crystal & space group & functional & remark & result \\
\hline
Mn2Co2Al4B & P4/mmm & r2SCAN & - & maximum local magnetic moment 2.55 μB; magnetisation μ$_{0M}$ 0.49 T; modulus of the electron spin polarization P(E$_F$) 25 %; energy change from FM to the most stable non-FM ordering 28 meV per magnetic atom \\
RuFeSi & P$\bar{6}$2m & r2SCAN & - & maximum local magnetic moment 3.02 μB; magnetisation μ$_{0M}$ 1.05 T; modulus of the electron spin polarization P(E$_F$) 24 %; energy change from FM to the most stable non-FM ordering 97 meV per magnetic atom \\
Zn2InO4 & P2/m & r2SCAN & the magnetic order is undecided & maximum local magnetic moment 0.34 μB; magnetisation μ$_{0M}$ 0.05 T; modulus of the electron spin polarization P(E$_F$) 76 %; energy change from FM to the most stable non-FM ordering 0.0 meV per magnetic atom \\
ThFeC & P42/mmc & PBEsol & - & maximum local magnetic moment 1.22 μB; magnetisation μ$_{0M}$ 0.00 T; modulus of the electron spin polarization P(E$_F$) 0.00 %; energy change from FM to the most stable non-FM ordering -27 meV per magnetic atom \\
VMoF8 & P21 & HSE06+D3 & the magnetic order is undecided & maximum local magnetic moment 1.53 μB; magnetisation μ$_{0M}$ 0.00 T; energy change from FM to the most stable non-FM ordering 0.0 meV per magnetic atom \\
Ga$_3$CuO$_6$ & P2$_1$/m & r2SCAN & - & maximum local magnetic moment 0.95 μB; magnetisation μ$_{0M}$ 0.00 T; modulus of the electron spin polarization P(E$_F$) 0.00 %; energy change from FM to the most stable non-FM ordering -12 meV per magnetic atom \\
Zn$_2$Gd$_2$O$_5$ & Pca2$_1$ & r2SCAN & - & maximum local magnetic moment 6.83 μB; magnetisation μ$_{0M}$ 0.00 T; energy change from FM to the most stable non-FM ordering -4 meV per magnetic atom \\
OsFeMg$_2$O$_6$ & R3 & r²SCAN+U & - & maximum local magnetic moment 3.87 μB; magnetisation μ$_{0M}$ 0.23 T \\
VLaP$_2$ & Pnma & r²SCAN+rVV10 & - & maximum local magnetic moment 1.31 μB; magnetisation μ$_{0M}$ 0.00 T; modulus of the electron spin polarization P(E$_F$) 0.00 %; energy change from FM to the most stable non-FM ordering -40 meV per magnetic atom \\
AlV2O5 & C2/c & r²SCAN+U & - & maximum local magnetic moment 1.37 μB; magnetisation μ$_{0M}$ 0.00 T; energy change from FM to the most stable non-FM ordering -6.8 meV per magnetic atom \\
Cu4VO4 & C2/m & r²SCAN+U & - & maximum local magnetic moment 1.39 μB; magnetisation μ$_{0M}$ 0.00 T \\
MnFe2TcO6 & R3 & r²SCAN+U & - & maximum local magnetic moment 4.03 μB; magnetisation μ$_{0M}$ 0.22 T; energy change from FM to the most stable non-FM ordering -233 meV per magnetic atom \\
TiMg$_3$ScSb$_4$ & Pmn2$_1$ & r²SCAN+rVV10 & - & maximum local magnetic moment 1.07 μB; magnetisation μ$_{0M}$ 0.06 T; modulus of the electron spin polarization P(E$_F$) 72 %; energy change from FM to the most stable non-FM ordering 9 meV per magnetic atom \\
Co$_2$Li$_2$Na$_2$K$_2$O$_5$ & P4$_2$/mnm & r²SCAN+U & - & maximum local magnetic moment 2.30 μB; magnetisation μ$_{0M}$ 0.00 T; energy change from FM to the most stable non-FM ordering -90 meV per magnetic atom \\
FeMnTa$_4$ & P4/mmm & r2SCAN & - & maximum local magnetic moment 1.68 μB; magnetisation μ$_{0M}$ 0.09 T; modulus of the electron spin polarization P(E$_F$) 12 %; energy change from FM to the most stable non-FM ordering 5.7 meV per magnetic atom \\
RuNaRbO$_4$ & P$\bar{6}$c2 & r2SCAN & - & maximum local magnetic moment 0.77 μB; magnetisation μ$_{0M}$ 0.00 T; energy change from FM to the most stable non-FM ordering -146.2 meV per magnetic atom \\
CoLaGe & P4/nmm & r2SCAN & - & maximum local magnetic moment 1.47 μB; magnetisation μ$_{0M}$ 0.00 T; modulus of the electron spin polarization P(E$_F$) 0.00 %; energy change from FM to the most stable non-FM ordering -40 meV per magnetic atom \\
Ti6Ge & C2/c & r2SCAN & the magnetic order is undecided & maximum local magnetic moment 0.57 μB; magnetisation μ$_{0M}$ 0.00 T; modulus of the electron spin polarization P(E$_F$) 2 %; energy change from FM to the most stable non-FM ordering -4 meV per magnetic atom \\
BaNiInO4 & P31c & r²SCAN+U & the magnetic order is undecided & maximum local magnetic moment 1.65 μB; magnetisation μ$_{0M}$ 0.13 T; modulus of the electron spin polarization P(E$_F$) 100 %; energy change from FM to the most stable non-FM ordering 0.0 meV per magnetic atom \\
CoNiYO$_4$ & I$\bar{4}$m2 & r²SCAN+U & - & maximum local magnetic moment 2.80 μB; magnetisation μ$_{0M}$ 0.00 T \\
Ir$_2$CrO$_7$ & Cmc2$_1$ & r²SCAN+rVV10 & the magnetic order is undecided & maximum local magnetic moment 0.64 μB; magnetisation μ$_{0M}$ 0.03 T; modulus of the electron spin polarization P(E$_F$) 20 %; energy change from FM to the most stable non-FM ordering 4 meV per magnetic atom \\
Co$_3$AsP & Amm2 & r²SCAN+rVV10 & - & maximum local magnetic moment 0.76 μB; magnetisation μ$_{0M}$ 0.00 T; modulus of the electron spin polarization P(E$_F$) 0.00 %; energy change from FM to the most stable non-FM ordering -14 meV per magnetic atom \\
RuNiMgO$_4$ & Imma & r²SCAN+U & - & maximum local magnetic moment 1.65 μB; magnetisation μ$_{0M}$ 0.00 T; energy change from FM to the most stable non-FM ordering -47 meV per magnetic atom \\
Co$_2$WNb & P2$_1$/m & r2SCAN & - & maximum local magnetic moment 1.69 μB; magnetisation μ$_{0M}$ 0.00 T; modulus of the electron spin polarization P(E$_F$) 0.00 %; energy change from FM to the most stable non-FM ordering -10 meV per magnetic atom \\